DFT results

Formula & Symmetry & Functional & Result \\
\hline
Ba6S5 & C2/m & r²SCAN+rVV10 & average Ba Bader charge 1.33 e; average S Bader charge -1.51 e \\
rhombohedral Ba₃Pt₇B₂ & R3̄m & r²SCAN & average Ba Bader charge 1.26 e; average Pt Bader charge -0.62 e; average B Bader charge 0.30 e \\
Cu6Zn3Ga2 & C2/m & r²SCAN & average Cu Bader charge -0.13 e; average Zn Bader charge 0.16 e; average Ga Bader charge 0.14 e \\
LaFeGa3 & Pm-3m & r²SCAN & average La Bader charge 1.36 e; average Fe Bader charge -0.38 e; average Ga Bader charge -0.32 e \\
monoclinic Fe₃RhIr₆ & P2₁/m & r²SCAN & average Fe Bader charge 0.76 e; average Rh Bader charge 0.13 e; average Ir Bader charge -0.40 e \\
Hf3Ru3SiP2 & P-62m & r²SCAN & average Hf Bader charge 1.71 e; average Ru Bader charge -0.77 e; average Si Bader charge 0.01 e; average P Bader charge -1.41 e \\
tetragonal Mo₅Pt₄ & I4/mmm & r²SCAN & average Mo Bader charge 0.68 e; average Pt Bader charge -0.85 e \\
rhombohedral Cs₂Rb₂BeSb₂ & R3̄m & r²SCAN+rVV10 & average Cs Bader charge 0.68 e; average Rb Bader charge 0.74 e; average Be Bader charge 1.35 e; average Sb Bader charge -2.10 e \\
monoclinic Rb₃BiCd₂O₆ & C2/m & r²SCAN & average Rb Bader charge 0.83 e; average Bi Bader charge 2.46 e; average Cd Bader charge 1.25 e; average O Bader charge -1.24 e \\
Ta3VC2As2 & P3m1 & r²SCAN & average Ta Bader charge 1.62 e; average V Bader charge 1.33 e; average C Bader charge -1.95 e; average As Bader charge -1.14 e \\
rhombohedral KNdTe₂ & R3̄m & r²SCAN+rVV10 & average K Bader charge 0.79 e; average Nd Bader charge 1.79 e; average Te Bader charge -1.29 e \\
monoclinic Sn₃O(PO₄)₃ & P2₁/m & r²SCAN & average Sn Bader charge 2.49 e; average P Bader charge 3.88 e; average O Bader charge -1.47 e \\
cubic CuInGa & F4̄3m & r²SCAN & average Cu Bader charge -0.46 e; average In Bader charge 0.38 e; average Ga Bader charge 0.07 e \\
monoclinic Ba₃Pt₂Bi₄ & C2/m & r²SCAN+rVV10 & average Ba Bader charge 1.31 e; average Pt Bader charge -1.10 e; average Bi Bader charge -0.43 e \\
triclinic C₁₄H₁₉N & P1̄ & r²SCAN+rVV10 & average C Bader charge 0.04 e; average H Bader charge 0.03 e; average N Bader charge -1.08 e \\
tetragonal cesium tetrachloroplatinate(II) (Cs₂PtCl₄) & P4/mmm & r²SCAN+rVV10 & average Cs Bader charge 0.87 e; average Pt Bader charge 0.56 e; average Cl Bader charge -0.57 e \\
cubic Mn₂PtZn & F4̄3m & r²SCAN & average Mn Bader charge 0.63 e; average Pt Bader charge -1.47 e; average Zn Bader charge 0.20 e \\
triclinic Au₅In₂Ge & P1 & r²SCAN & average Au Bader charge -0.41 e; average In Bader charge 0.80 e; average Ge Bader charge 0.47 e \\
ScNbB4 & Immm & r²SCAN & average Sc Bader charge 1.55 e; average Nb Bader charge 1.40 e; average B Bader charge -0.74 e \\
CrMnFe2 & F-43m & r²SCAN & average Cr Bader charge 0.39 e; average Mn Bader charge 0.08 e; average Fe Bader charge -0.24 e \\
tetragonal Mg₂Pd₉Sb & P4/mmm & r²SCAN & average Mg Bader charge 1.62 e; average Pd Bader charge -0.44 e; average Sb Bader charge 0.70 e \\
triclinic C₁₈H₂₆N₂O₂₀Yb₂ & P1̄ & r²SCAN+rVV10 & average N Bader charge -1.33 e; average H Bader charge 0.43 e; average Yb Bader charge 2.28 e; average C Bader charge 0.69 e; average O Bader charge -1.28 e \\
cubic PdAgAu₂ & Fm3̄m & r²SCAN & average Pd Bader charge 0.05 e; average Ag Bader charge 0.29 e; average Au Bader charge -0.17 e \\
Cs4LaCe3S8 & R-3m & r²SCAN+rVV10 & average Cs Bader charge 0.79 e; average La Bader charge 1.92 e; average Ce Bader charge 1.89 e; average S Bader charge -1.34 e \\
orthorhombic Sr₂CaGa₄ & Immm & r²SCAN & average Sr Bader charge 1.29 e; average Ca Bader charge 1.41 e; average Ga Bader charge -1.00 e \\
CrSb(PO4)2 & P21/m & r²SCAN+U & average Cr Bader charge 1.98 e; average Sb Bader charge 2.14 e; average P Bader charge 3.87 e; average O Bader charge -1.48 e \\
Ca4CdF10 & R-3m & r²SCAN & average Ca Bader charge 1.69 e; average Cd Bader charge 1.53 e; average F Bader charge -0.83 e \\
hexagonal Ni₂Al₅ & P6₃/mmc & r²SCAN & average Ni Bader charge -3.69 e; average Al Bader charge 1.48 e \\
triclinic C₇H₇N₂NdO₈ & P1̄ & r²SCAN+rVV10 & average Nd Bader charge 2.34 e; average C Bader charge 1.08 e; average O Bader charge -1.27 e; average N Bader charge -1.29 e; average H Bader charge 0.41 e \\
orthorhombic Bi₂CuScSe₅ & Cmc2₁ & r²SCAN+rVV10 & average Bi Bader charge 1.11 e; average Cu Bader charge 0.35 e; average Sc Bader charge 1.77 e; average Se Bader charge -0.87 e \\
orthorhombic ScRu₃Ga₄ & Pmma & r²SCAN & average Sc Bader charge 1.48 e; average Ru Bader charge -0.78 e; average Ga Bader charge 0.21 e \\
tetragonal Ag₃AuZn₄ & I4/mmm & r²SCAN & average Ag Bader charge -0.24 e; average Au Bader charge -0.80 e; average Zn Bader charge 0.38 e \\